First-principles data

| crystal | symmetry | case | theory | remark | result |
|---|---|---|---|---|---|
| LaPtPdIn | R3m, No. 160 | - | DFT (r2SCAN) | - | N(E) within ~0.2 eV of EF 0.504 states/eV per atom; average electron speed at the Fermi level 5.829 10⁵ m/s |
| Pd₂Al | Pnma, No. 62 | (001) surface plane, 7.8 Å film | r2SCAN+rVV10 | - | N(E) within ~0.2 eV of EF 0.344 states/eV per atom |
| In₄Bi | C2/m, No. 12 | (001) surface plane, 16.5 Å film | DFT-PBEsol | doubtful | N(E) within ~0.2 eV of EF 0.469 states/eV per atom |
| Pt₄In | I4/m, No. 87 | (100) surface plane, 12.5 Å film | HISS | - | N(E) within ~0.2 eV of EF 0.495 states/eV per atom |
| LuPdAl | P-62m, No. 189 | (10-10) surface plane, 18.6 Å film | r2SCAN+rVV10 | - | N(E) within ~0.2 eV of EF 0.621 states/eV per atom |
| RhCo3 | Pm-3m | (311) surface, 5.4 Å film | BLYP | - | N(E) within ~0.2 eV of EF 1.347 states/eV per atom; spin polarisation in the vicinity of the Fermi level -55.57 %; maximum spin magnetic moment on a single atom 1.905 μ_B |
| CaPdAuGa₂ | - | (100)-oriented film, about 8 Å thick (on the ordered crystal's own axes), with Cu for the outermost Au | hybrid DFT (HSE06) | - | N(E) within ~0.2 eV of EF 0.454 states/eV per atom |
| NbAu2 | P6/mmm | (11-20) surface, 11.6 Å film | BLYP | - | N(E) within ~0.2 eV of EF 0.922 states/eV per atom |
| NiAu | P4/nmm, No. 129 | - | DFT-PBEsol | - | N(E) within ~0.2 eV of EF 1.071 states/eV per atom; average electron speed at the Fermi level 2.679 10⁵ m/s; maximum spin magnetic moment on a single atom 0.473 μ_B |
| Cu₈Al | I4/mmm, No. 139 | (100) surface plane, 7.6 Å film | DFT (r2SCAN) | doubtful | N(E) within ~0.2 eV of EF 0.282 states/eV per atom |
| Hf₂Zr₃N₄ | P-3m1, No. 164 | - | DFT-PBEsol | - | N(E) within ~0.2 eV of EF 0.543 states/eV per atom |
| In3AlSb4 | C2/m | - | DFT (LDA) | - | N(E) within ~0.2 eV of EF 0.594 states/eV per atom |